With DD-r2SCANH, we obtain for orthorhombic Ba2HoGaSe5 (Cmc21, no. 36) (remark: 4f levels left out) a calculated band gap of 2.43 eV.
Calculations on monoclinic K2Gd4MgHf2O12 (C2/c, no. 15) with DFT (r2SCAN) (remark: the magnetic order is undecided) yield a largest atomic moment of 6.82 μB, a magnetisation of 0.00 T and a lead of parallel spins over the best other order of -2 meV per magnetic atom.
Calculations on hexagonal SrBeBiH (P63mc, no. 186) with G₀W₀@r2SCAN (with r2SCAN's spin-orbit coupling added) yield a calculated least direct gap by G0W0 with spin-orbit coupling of 1.59 eV and a calculated excess of the least direct gap over the band gap by G0W0 with spin-orbit coupling of 0.40 eV.
Calculations on TaW3Mo16N10 (Imm2) with DFT (r2SCAN) yield a density of 11.06 g/cm³, an energy above competing phases of 89 meV/atom, a cohesive energy of 5.99 eV/atom and a states at Fermi level of 0.57 per eV per atom.